Calculated properties

[DFT (r2SCAN)] ZnGaAl3 (P21/m): interband ε2 (3 eV) = 5.6, interband ε2 (5 eV) = 1.3
[DFT (r2SCAN)] YNiGa₃Al (Cmcm, no. 63): interband ε2 (0.5 eV) = 73, interband ε2 (0.75 eV) = 50, interband ε2 (1 eV) = 38, interband ε2 (1.25 eV) = 33, interband ε2 (1.5 eV) = 32, interband ε2 (2 eV) = 27
[DFT (r2SCAN)] B2 nickel monoaluminide: interband ε2 (3 eV) = 11, interband ε2 (5 eV) = 8.7
[DFT (r2SCAN)] HfV₄Mo₅ (P4/mmm, no. 123): interband ε2 (3 eV) = 22, interband ε2 (5 eV) = 13
[DFT (r2SCAN)] Mg₆GaSi₂ (Immm, no. 71): interband ε2 (3 eV) = 15, interband ε2 (5 eV) = 3.2
[DFT (r2SCAN)] LuZn₂ (Imma, no. 74): interband ε2 (3 eV) = 8.0, interband ε2 (5 eV) = 9.5
[DFT (r2SCAN)] PtAu8 (I4/mmm): interband ε2 (0.5 eV) = 116, interband ε2 (0.75 eV) = 36, interband ε2 (1 eV) = 13, interband ε2 (1.25 eV) = 9.8, interband ε2 (1.5 eV) = 11, interband ε2 (2 eV) = 10
[DFT (r2SCAN)] NiRuCuGe (F4̄3m, no. 216): interband ε2 (0.5 eV) = 29, interband ε2 (0.75 eV) = 43, interband ε2 (1 eV) = 32, interband ε2 (1.25 eV) = 25, interband ε2 (1.5 eV) = 28, interband ε2 (2 eV) = 16
[DFT (r2SCAN)] La₃ZnIn₂ (P4/mmm, no. 123): interband ε2 (0.5 eV) = 31, interband ε2 (0.75 eV) = 33, interband ε2 (1 eV) = 34, interband ε2 (1.25 eV) = 35, interband ε2 (1.5 eV) = 32, interband ε2 (2 eV) = 24
[DFT (r2SCAN)] BaPt₃In₄ (P4/mmm, no. 123): interband ε2 (0.5 eV) = 73, interband ε2 (0.75 eV) = 54, interband ε2 (1 eV) = 33, interband ε2 (1.25 eV) = 23, interband ε2 (1.5 eV) = 14, interband ε2 (2 eV) = 9.6
[DFT (r2SCAN)] HfPd4Al5 (P4/mmm): interband ε2 (0.5 eV) = 98, interband ε2 (0.75 eV) = 50, interband ε2 (1 eV) = 30, interband ε2 (1.25 eV) = 16, interband ε2 (1.5 eV) = 14, interband ε2 (2 eV) = 11
[DFT (r2SCAN)] Ca₃Pt₄Si₄ (Immm, no. 71): interband ε2 (3 eV) = 7.0, interband ε2 (5 eV) = 6.5
[DFT (r2SCAN)] LaGa₃ (C2/m, no. 12): interband ε2 (0.5 eV) = 57, interband ε2 (0.75 eV) = 40, interband ε2 (1 eV) = 35, interband ε2 (1.25 eV) = 33, interband ε2 (1.5 eV) = 32, interband ε2 (2 eV) = 27
[DFT (r2SCAN)] Sc3Mg2Ga4 (C2/m): interband ε2 (3 eV) = 17, interband ε2 (5 eV) = 7.6
[DFT (r2SCAN)] Ca2PdCu4Ga3 (P-4m2): interband ε2 (3 eV) = 5.5, interband ε2 (5 eV) = 5.4
[DFT (r2SCAN)] BaCuZn₃ (Cmcm, no. 63): interband ε2 (3 eV) = 11, interband ε2 (5 eV) = 4.1
[DFT (r2SCAN)] Ca₄Mg₂Zn₃ (C2/m, no. 12): interband ε2 (0.5 eV) = 105, interband ε2 (0.75 eV) = 55, interband ε2 (1 eV) = 25, interband ε2 (1.25 eV) = 15, interband ε2 (1.5 eV) = 10, interband ε2 (2 eV) = 6.5
[DFT (r2SCAN)] ScCr₂C₂ (Fddd, no. 70): interband ε2 (3 eV) = 11, interband ε2 (5 eV) = 12
[DFT (r2SCAN)] Y₄Cu₂AuZn (R3̄m, no. 166): interband ε2 (0.5 eV) = 69, interband ε2 (0.75 eV) = 50, interband ε2 (1 eV) = 29, interband ε2 (1.25 eV) = 16, interband ε2 (1.5 eV) = 10, interband ε2 (2 eV) = 8.4
[DFT (r2SCAN)] La₆GaSn (P4/mmm, no. 123): interband ε2 (3 eV) = 11, interband ε2 (5 eV) = 6.6
[DFT (r2SCAN)] TbAg₂In (Fm3̄m, no. 225): interband ε2 (0.5 eV) = 16, interband ε2 (0.75 eV) = 16, interband ε2 (1 eV) = 25, interband ε2 (1.25 eV) = 22, interband ε2 (1.5 eV) = 19, interband ε2 (2 eV) = 22
[DFT (r2SCAN)] BaSrCa2Pd (P4/mmm): interband ε2 (0.5 eV) = 41, interband ε2 (0.75 eV) = 41, interband ε2 (1 eV) = 31, interband ε2 (1.25 eV) = 18, interband ε2 (1.5 eV) = 14, interband ε2 (2 eV) = 7.1
[r²SCAN+rVV10] ScSnTe (P4/nmm): interband ε2 (0.5 eV) = 30, interband ε2 (0.75 eV) = 21, interband ε2 (1 eV) = 9.1, interband ε2 (1.25 eV) = 5.8, interband ε2 (1.5 eV) = 14, interband ε2 (2 eV) = 12
[DFT (r2SCAN)] La₂IrPt₃Ga₄ (P4̄m2, no. 115): interband ε2 (0.5 eV) = 52, interband ε2 (0.75 eV) = 54, interband ε2 (1 eV) = 43, interband ε2 (1.25 eV) = 30, interband ε2 (1.5 eV) = 20, interband ε2 (2 eV) = 15